* cubic O₃SrTi (Pm-3m, No. 221), lattice parameters set to SrSnO₃ values: DFT-PBE (remark: doubtful) harmonic average of the effective mass of holes over crystal directions 1.264 mₑ
* trigonal Se (P3221), +2.4% biaxial strain in the (0001) plane, other dimensions held: r2SCAN+D3(BJ) harmonic average of the effective mass of holes over crystal directions 0.429 mₑ, strain energy 0.946 meV/atom, mean in-plane stress σ∥ (positive = tensile) 0.633 GPa; vs measured: unstrained Se (trigonal, P3121): hole mass = 1.4 m_e (density-of-states)
* tetragonal KO₆ScSn₂ (P4/mmm, No. 123): DFT-r2SCAN harmonic average of the effective mass of holes over crystal directions 1.450 mₑ
* rhombohedral Cl₂CuLi (R-3m, No. 166): PBE+D3 harmonic average of the effective mass of holes over crystal directions 2.087 mₑ
* hexagonal C₂GaNb (P6₃mc, No. 186): DFT-PBE (remark: doubtful: the gap is so narrow that the bands may be inverted) harmonic average of the effective mass of holes over crystal directions 0.670 mₑ
* triclinic HNaO₇P₂Zn (P-1, No. 2), uniaxial [100] strain of -3%: DFT-PBE (remark: doubtful) harmonic average of the effective mass of holes over crystal directions 2.968 mₑ
* NaAlS2 (I41/amd): PBE+D3 harmonic average of the effective mass of holes over crystal directions 0.459 mₑ
* BaSrHf2O6 (P4/mmm), +1.2% shear strain between [110] and [001]: rev-vdW-DF2 (remark: doubtful) harmonic average of the effective mass of holes over crystal directions 1.159 mₑ
* rock-salt ClLi, (001) biaxial strain, ε = +1%: DFT-r2SCAN (remark: doubtful) harmonic average of the effective mass of holes over crystal directions 1.173 mₑ
* trigonal Al₄As₃Sb (P3m1, No. 156): AM05 harmonic average of the effective mass of holes over crystal directions 0.260 mₑ
* tetragonal N₁₁Si₆Y₃ (P4bm, No. 100), P = 3 GPa: DFT-r2SCAN harmonic average of the effective mass of holes over crystal directions 1.532 mₑ
* PbCdTe2 (P3m1): DFT-PBE (remark: doubtful) harmonic average of the effective mass of holes over crystal directions 0.432 mₑ
* alpha-quartz GeO2 (P3221): LDA+U (remark: doubtful) harmonic average of the effective mass of holes over crystal directions 4.808 mₑ
* Al3P2As (Pmm2): DFT-PBE harmonic average of the effective mass of holes over crystal directions 0.423 mₑ, modulus of rigidity (Hill average) 44.62 GPa, E_Hill 112.3 GPa, highest Gamma-point phonon wavenumber of the calculated cell 439.2 cm-1, ΔE relative to the Pmn21 configuration 0.753 meV/atom
* Si6GeC5 (P31m): DFT-r2SCAN harmonic average of the effective mass of holes over crystal directions 0.523 mₑ
* monoclinic O₂Zr, uniaxial [010] strain of -1.5%: DFT-r2SCAN (remark: doubtful) harmonic average of the effective mass of holes over crystal directions 2.483 mₑ